First-principles data

Calculations on gaseous W(O)H (name: hydridooxotungsten) with binary-encounter-Bethe (BEB) theory on G0W0 levels//ωB97X-D3(BJ) (remark: not checked against measurements) yield an electron-impact ionization rate coefficient (Maxwellian electrons, kT = 2 eV) of 4.1e-16 m³/s, an electron-impact ionization rate coefficient (Maxwellian electrons, kT = 3 eV) of 2.7e-15 m³/s, an electron-impact ionization rate coefficient (Maxwellian electrons, kT = 5 eV) of 1.4e-14 m³/s and an electron-impact ionization rate coefficient (Maxwellian electrons, kT = 10 eV) of 6.4e-14 m³/s.

Calculations on the gas-phase ligand exchange NbH3Cp2 + Zn(C2H5)2 → NbH2(C2H5)Cp2 + ZnH(C2H5) with ωB97X-D3(BJ) yield an activation entropy at 298 K and 1 bar (from separated reactants, singlet path) of -176.9 J/(mol K) and a zero-point contribution to the activation enthalpy (from separated reactants, singlet path) of 2.5 kJ/mol.

With HSE06, we obtain for a Cd-on-Si substitution (Cd_Si) in 4H-silicon carbide in P63mc (4H polytype, charge 0, spin 1, on the hexagonal site of Si, about Cs symmetry, nucleus: Si with 4 C at 1.85 to 1.89 Å, 1.85 Å from the atom with the most spin, mean of 2 alike) a net spin on the atom (in its Voronoi cell) of 0.008 electrons, a net s spin on the atom (in its PAW sphere) of -0.003 electrons, a net p spin on the atom (in its PAW sphere) of -0.003 electrons and a net d spin on the atom (in its PAW sphere) of 0.010 electrons.

Calculations on the Si-O pair (Si_B–O_N) in h-boron nitride (at the measured lattice, charge +1, spin 1/2, about Cs symmetry, nucleus: O with 2 B at 1.47 Å and 1 Si at 1.75 Å, part of the defect, 1.75 Å from the atom with the most spin) with DD-PBE0 on HSE06 geometries yield an isotropic ¹⁷O hyperfine coupling a of -74.2 MHz, an axial ¹⁷O hyperfine coupling b (A∥ = a + 2b) of -10.4 MHz, a quadrupole coupling eQVzz/h of ¹⁷O of 4.96 MHz and a net spin on the atom (in its Voronoi cell) of 0.072 electrons.

With HSE06+D3(BJ)//r2SCAN+rVV10, we obtain for a single Mn adatom on monolayer WS2 under 1.5% of biaxial tension (remark: the same calculation in r2SCAN+rVV10 missed its lab check on metal adatoms; functionals disagree on its spin) an adsorption energy from the free atom (negative if bound) of -0.554 eV.

With r2SCAN+rVV10, we obtain for a shorted capacitor of tetragonal (P4mm) PbTiO3 (001) between Au(001) electrodes (17 cation planes thick, ending in TiO2, fcc Au strained to fit the film, abrupt single-domain model) (remark: not checked against measurements; the electrode is strained by up to 5.7%; sensitive to the k-mesh; a band edge is near the Fermi level in r2SCAN+rVV10, so carriers may spill into the film) an electric displacement field in the film's middle of 73.9 μC/cm².

With r2SCAN-D4/SMD//B3LYP-D4, we obtain for the wet-etch scission of the Si-Si bond of the Si-rich SiN_x model cluster Si(NH2)3-SiH3 by HF2⁻ (3 additional explicit water molecules, 1 M etchant, associative mechanism) (remark: this method missed its lab check; probably overstates the barrier, as another protonated group would leave first; a lower path may exist) a Gibbs energy barrier at 25 °C (largest rise from the reactants or any minimum reached first) of 64.4 kJ/mol and a log10 of the Eyring rate per bond in s⁻¹ (25 °C, 1 mol/L of etchant) of 1.5.

With r²SCAN, we obtain for niobium in Im-3m (pure shear stress on the (110) plane in the [1-10] direction) (remark: past the first instability in r2SCAN) a stiffness of the softest long-wavelength acoustic wave (at 7% shear strain) of -2.6 GPa, a stiffness of the softest long-wavelength acoustic wave (at 14% shear strain) of -6.2 GPa and a stiffness of the softest long-wavelength acoustic wave (at 19.2% shear strain) of -5.6 GPa.

With harmonic transition-state theory on RPBE//rev-vdW-DF2, we obtain for the reaction CH3CH2I* → C2H5* + I* on Mo(110) precovered with 4.5 N(CH3)2 per nm² (1.12 nm² cell) (remark: the layer rearranges into a higher form than its reference, and a lower one may exist; the barrier may be too low, as DFT didn't follow the whole path) a log10 of the backward rate constant in s⁻¹ (300 °C, per site at unit coverages) of 7.6.

With r2SCAN on HSE06 geometries, we obtain for the vacancy-Ti pair (V_O–Ti_Hf) in hafnon (hafnium silicate) (charge -2, spin 1, about Cs symmetry, nucleus: Si with 3 O at 1.69 to 1.70 Å, 2.85 Å from the atom with the most spin) a net spin on the atom (in its Voronoi cell) of 0.058 electrons.

Calculations on the F-C pair (F_i–C_Ge) in germanium (at the experimental lattice constants, -1 charge state, C_2v symmetry) with HSE06 (remark: the cell may be too small) yield a mean distance from C to 4 Ge neighbours (for the defect's C, 64-site cell, one k-point) of 2.104 Å and a mean distance from F to 2 Ge neighbours (for the defect's F, 64-site cell, one k-point) of 2.144 Å.

Calculations on the Fe interstitial (Fe_i) in alpha-alumina (spin state with total moment 1 μB for defect charge +3 and 0 μB for defect charge +2) with HSE06 (remark: the spin is unsure) yield a mass-weighted displacement ΔQ between the charge states (+3/+2) of 1.04 amu^½ Å and a largest displacement of an atom between the charge states (+3/+2) of 0.07 Å.

Calculations on solid BiNi(thd)2(hfac)3 (disordered molecular crystal modeled as ordered, space group P-1, 2 formula units in the primitive cell) with rev-vdW-DF2 (remark: this method missed its lab check on differences between like compounds; this functional's sublimation energies depend on the pseudopotentials) yield a static sublimation energy (no vibrations) of 192.5 kJ/mol, a sublimation enthalpy at 298 K (estimated as the static energy minus 2RT) of 187.5 kJ/mol, an energy to separate the crystal into unrelaxed molecules of 207.6 kJ/mol and an energy change of a free molecule on relaxing from its shape in the crystal of -15.1 kJ/mol.

With HSE06, we obtain for La on Zr's site next to a vacancy of O in ZrSiO4 in I41/amd (charge -2, spin 1/2, about Cs symmetry, nucleus: O with 1 Si at 1.72 Å and 2 Zr at 2.08 to 2.21 Å, 4.37 Å from the atom with the most spin, mean of 2 alike) a principal ¹⁷O hyperfine value (smallest in size) of -19.5 MHz, a principal ¹⁷O hyperfine value (middle in size) of -19.9 MHz, a principal ¹⁷O hyperfine value (largest in size) of -25.3 MHz and a core-polarization part of the isotropic ¹⁷O hyperfine coupling of 0.87 MHz.

With TASK, we obtain for C on O's site near the interface of amorphous Al2O3 on β-Ga2O3(-201) (3.4 Å deep, β-Ga2O3 side of interface 1) (remark: one site in one model; the same calculation in HSE06 missed its lab check) a transition level above valence band of β-Ga2O3 (+2/+1) of 2.13 eV, a transition level above valence band of β-Ga2O3 (+1/-1) of 2.18 eV and a transition level above valence band of β-Ga2O3 (-1/-2) of 3.37 eV.

Calculations on an extra Na atom in amorphous HfO2 (charge +1, mean over cells' lowest sites) with r²SCAN (remark: this method missed its lab check; a learned potential made the glass) yield a distance from Na to its nearest atom of 2.22 Å.